First-principles data

| Formula | Symmetry | System | Theory | Remark | A_iso(⁶⁹Ga) [MHz] | ⁶⁹Ga anisotropic hyperfine parameter b (A∥ = a + 2b) [MHz] |
|---|---|---|---|---|---|---|
| hexagonal gallium nitride | - | rhodium interstitial (Rh(i)), charge +2, spin 1/2, about Cs symmetry, nucleus: Ga with 4 N at 1.82 to 2.07 Å and 1 Rh at 2.29 Å, 2.29 Å from the atom with the most spin | PBEsol on HSE06 geometries | the isotropic part lacks core polarization | -24.2 | 1.57 |
| β-gallium oxide | C2/m | fluorine-beryllium pair (F(O)–Be(Ga)), charge +1, spin 1/2, on the Ga site with 4 O at a mean 1.84 Å and the O site with 3 Ga at a mean 1.91 Å, about C1 symmetry, nucleus: Ga with 4 O at 1.83 to 1.87 Å, 3.25 Å from the atom with the most spin | r²SCAN on HSE06 geometries | the isotropic part lacks core polarization; in a test radical the isotropic part was over 25% off the all-electron value | -31.3 | 0.74 |
| zincblende gallium arsenide | F-43m | silicon-oxygen pair (Si(As)–O(As)), charge -1, spin 1/2, about C1 symmetry, nucleus: Ga with 3 As at 2.46 to 2.47 Å, with the most spin | r²SCAN on HSE06 geometries | this charge is never the stable one; the isotropic part lacks core polarization; in a test radical the isotropic part was over 25% off the all-electron value | 1759 | 77.6 |